Calculations on BaO$_{3}$Th in Pm$\bar{3}$m with r2SCAN meta-GGA yield a ΔE$_{f}$ of -3.5 eV per atom. Calculations on B$_{3}$Cu$_{2}$Ti$_{2}$ in Cmcm with r2SCAN meta-GGA yield a magnetic moment per atom of 0.0 μB per atom. With HSE06 hybrid DFT, we obtain for BCo in Pnma a bulk modulus calculated with the HSE06 hybrid functional of 344 GPa, an elastic shear modulus μ at the HSE06 level of 178 GPa and an elastic modulus E at the HSE06 level of 455 GPa. Calculations on Ca$_{2}$Sr in Fd$\bar{3}$m with r2SCAN meta-GGA yield a V/N of 49 Å³/atom.